First-principles data

When a (110) slab of indium arsenide (InAs) (about 9 Å thick, with Sb for the outermost As) is calculated with DFT-PBEsol, the electron affinity is 3.8 eV.